- α-quartz SiO2 in P3221, Y on Si's site, charge 0, spin 1/2, about C1 symmetry, nucleus: O with 2 Si at 1.60 to 1.61 Å, 2.6 Å from the atom with the most spin: PBEsol on HSE06 geometries ¹⁷O A$_{iso}$ -0.15 MHz, anisotropic part b of the ¹⁷O hyperfine interaction (A∥ = a$_{iso}$ + 2b) -12.5 MHz, ¹⁷O quadrupolar coupling constant C$_{Q}$ -4.74 MHz, net unpaired spin inside the atomic Voronoi polyhedron 0.073 electrons
- baddeleyite-type HfO$_{2}$, La$_{\mathrm{Hf}}$-H$_{\mathrm{i}}$ complex, charge -1, spin 1/2, about C1 symmetry, nucleus: O with 4 Hf at 2.12 to 2.22 Å, 2.15 Å from the atom with the most spin: PBEsol on HSE06 geometries (remark: this charge is never the stable one) ¹⁷O A$_{iso}$ -1.01 MHz, anisotropic part b of the ¹⁷O hyperfine interaction (A∥ = a$_{iso}$ + 2b) -3.00 MHz, ¹⁷O quadrupolar coupling constant C$_{Q}$ -0.88 MHz, net unpaired spin inside the atomic Voronoi polyhedron 0.043 electrons
- sapphire (Al$_{2}$O$_{3}$), C$_{\mathrm{Al}}$-V$_{\mathrm{Al}}$ complex, charge +2, spin 2, about C1 symmetry, nucleus: O with 3 Al at 1.89 to 1.98 Å, with the most spin, mean of 2 alike: DFT-HSE06 (remark: the ground state is unsure) ¹⁷O A$_{iso}$ -13.3 MHz, anisotropic part b of the ¹⁷O hyperfine interaction (A∥ = a$_{iso}$ + 2b) -30.3 MHz, ¹⁷O quadrupolar coupling constant C$_{Q}$ -12.5 MHz, η$_{EFG}$ 0.18, net unpaired spin inside the atomic Voronoi polyhedron 0.786 electrons, s-projected spin magnetization within the atom's PAW sphere 0.013 electrons